polar Pca2₁ phase of Hf$_{0.5}$Zr$_{0.5}$O$_{2}$ with 6.25 cat.% Y and H on 3.12% of anion sites, zero stress, one Hf$_{15}$Zr$_{15}$Y$_{2}$O$_{62}$H$_{2}$ SQS supercell, best unconstrained minimum-energy path found for switching 32 f.u.
functional: r2SCAN+rVV10
volume per cation at the transition state: 33.50 Å^3
calculated electronic band gap (at the transition state): 4.5 eV

wurtzite AlN co-doped with In (8.33% of cation sites) and Lu (8.33% of cation sites), unstressed, one Al$_{40}$In$_{4}$Lu$_{4}$N$_{48}$ SQS, uniform polarity inversion across the flat-layer hexagonal state
functional: r2SCAN+rVV10
volume per cation at the transition state: 21.20 Å^3
saddle-point c/a ratio: 1.277
calculated electronic band gap (at the transition state): 2.9 eV